Q: What does MACE-MPA-0 (machine-learned potential) give for the (100) surface of MgNiSn2 in Cmmm (6.9 Å film)?
A: The surface energy per unit area is 0.7 J/m^2.

Q: What does DFT-r2SCAN give for a neutral V$_{Yb}$ center in Yb$_4$Rh$_7$As$_6$ in Im$\bar{3}$m (34-atom cell) (remark: doubtful; 4f moments left out)?
A: The cell spin magnetic moment is 0.000 μB.

Task: estimate the DFT-HSE06 result for Sr2CaAs2O8 in R-3m.
Answer: calculated electronic band gap 6.0 eV

Task: estimate the DFT-r2SCAN result for La$_2$Cu$_2$AlGa$_5$ in Amm2.
Answer: polycrystalline transverse sound velocity 2.761 km/s and elastic Debye temperature θ$_D$ 341.0 K

Task: estimate the MGGAC result for MgHf$_2$Ir$_3$ in P4/mmm.
Answer: N(E) within ~0.2 eV of E$_F$ 0.382 states/eV per atom

Task: estimate the DFT-PBEsol result for PtAuPdCu$_3$ in I4/mmm.
Answer: heat of formation -0.1 eV/atom

Task: estimate the PET-OMat-S (machine-learned potential) result for Ga$_3$Al$_2$P$_4$Sb in Imm2.
Answer: softest optical mode frequency at q = 0 (negative if unstable) 55.22 cm^-1

Experiment gives SiO2 (phase not stated) a band gap of 9.0 eV (300 K).
Task: estimate the DFT-HSE06 result for SiO2 in P6322.
Answer: calculated largest energy gap near the Fermi level 7.316 eV and calculated energy of the lowest unoccupied state relative to the highest occupied state 7.316 eV

Q: What does DFT-PBEsol give for AuSn$_4$Sb in C2/c?
A: The compression modulus is 60 GPa.

Q: What does PET-OMAD-S (machine-learned potential) give for a Se$_{Te}$ center (site 1 of 2) in Y$_8$Bi$_3$SbTe$_4$ in R$\bar{3}$m (1 in 8)?
A: The substitutional energy is -0.6 eV.

Q: What does DFT-PBEsol give for a Ta$_{Pu}$ center in C15 PuIr$_2$ (1 in 8)?
A: The lattice parameter along the a axis is 7.446 Å, the mean distance between the dopant and its 16 nearest neighbours is 3.083 Å and the per-atom volume change ΔV/V$_0$ is -1.267 %.

Task: estimate the r2SCAN+SOC result for a neutral Al$_{i}$ center in YbAl$_2$Ge$_2$ in P$\bar{3}$m1 (30-atom cell, from the pure elements) (remark: doubtful: it includes the strain energy of another functional's geometry).
Answer: formation energy 2.1 eV

Task: estimate the HSEsol result for a Co$_{Ni}$ center in Ca$_2$Rh$_3$Ni in R$\bar{3}$m (1 in 4).
Answer: N(E) within ~0.4 eV of E$_F$ 0.354 states/eV per atom, spin polarization P close to the Fermi level -31.40 %, cell spin magnetic moment 9.384 μB and largest single-site spin moment (m$_{max}$) 2.067 μB

Q: What does PET-OMAD-S+D3(BJ) (machine-learned potential) give for a freestanding sheet of InSb$_3$STe$_5$ in Cm (1 layer)?
A: The heat of formation is -0.1 eV/atom.

Task: estimate the r2SCAN+SOC result for the (001) surface of BaPtAl2 in Cmcm (7.3 Å film).
Answer: WF 3.3 eV

Q: What does DFT-PBEsol give for V7Sn in I4/mmm?
A: The softest optical mode frequency at q = 0 (negative if unstable) is 112.8 cm^-1.

Q: What does HISS give for tetragonal Tl₂PtCl₅Br(100) in I4mm, #107 (6.9 Å thick)?
A: The calculated electronic band gap is 3.5 eV.

Task: estimate the DFT (LDA) result for Sc$_5$SiTe$_4$(100) surface in I4/m (18.2 Å film) (remark: doubtful: it includes the strain energy of another functional's geometry).
Answer: surface energy per unit area 1.0 J/m^2

Q: What does DFT-PBEsol give for In substituting for Sn in Hf5SnSb2 in C2/c (1 in 4)?
A: The N(E) within ~0.4 eV of E$_F$ is 0.694 states/eV per atom.

Q: What does r2SCAN+D3(BJ)-ATM give for a neutral H interstitial in CsClF6 in R-3 (24-atom cell, from the pure elements) (remark: doubtful: it includes the strain energy of another functional's geometry)?
A: The formation energy is -2.2 eV.

Task: estimate the DFT-r2SCAN result for a (001)-oriented slab of Y$_6$Ru$_5$Ag (about 7 Å thick ({110} on the underlying cubic axes), with Fe for the outermost Ru).
Answer: WF 3.7 eV

Q: What does HSE12s give for a freestanding sheet of IrSF?
A: The calculated largest energy gap near the Fermi level is 3.183 eV and the calculated energy of the lowest unoccupied state relative to the highest occupied state is 3.183 eV.

Task: estimate the r2SCAN+rVV10 result for a Mn$_{Co}$ center (9-fold site) in Y$_6$Co$_2$Zn in Immm (1 in 8).
Answer: N(E) within ~0.4 eV of E$_F$ 0.951 states/eV per atom, spin polarization P close to the Fermi level -16.82 %, cell spin magnetic moment 3.225 μB and largest single-site spin moment (m$_{max}$) 3.349 μB

Q: What does DSH give for MgHgTe$_2$ in P$\bar{4}$m2?
A: The calculated largest energy gap near the Fermi level is 1.656 eV and the calculated energy of the lowest unoccupied state relative to the highest occupied state is 1.656 eV.

Task: estimate the rev-vdW-DF2 result for a Ge$_{Sn}$ center (8-fold site) in Sr$_2$AgSn$_5$ in I4mm (1 in 20) (remark: doubtful: it includes the strain energy of another functional's geometry).
Answer: substitutional energy 0.1 eV

Task: estimate the DFT-r2SCAN result for Mg$_2$Cd$_3$S$_3$Se$_2$ in Imm2.
Answer: calculated electronic band gap 1.9 eV

Task: estimate the DFT-r2SCAN result for MgCd$_2$HgTe$_4$ in P3m1.
Answer: hole effective mass (harmonic mean over directions) 0.195 m_0

Task: estimate the DFT-PBEsol result for a Bi$_{Te}$ center (site 2 of 3) in a sheet of Mo$_2$STe$_3$ (1 in 18) (remark: doubtful).
Answer: WF 5.1 eV

Task: estimate the WC result for a P$_{O}$ center in 2H delafossite CuAlO$_2$ (1 in 16) (remark: doubtful: it includes the strain energy of another functional's geometry).
Answer: substitutional energy 7.6 eV

Task: estimate the DFT-r2SCAN result for a neutral Ge$_{Co}$ center (14-fold site) in FeCo$_5$Ge$_3$ in P6$_3$/mcm (36-atom cell) (remark: doubtful).
Answer: cell spin magnetic moment 31.77 μB

Q: What does DFT-r2SCAN give for PtTe$_5$(100) surface in P2/m (5.1 Å film)?
A: The N(E) within ~0.2 eV of E$_F$ is 0.565 states/eV per atom.

Q: What does PBEsol+DMFT give for V substituting for Cr in Ta3CrC4 in P4/mmm (1 in 4)?
A: The maximum long-time d-shell magnetic moment in the paramagnetic phase is 1.586 μB and the maximum short-time (τ = 0) d-shell moment is 2.369 μB.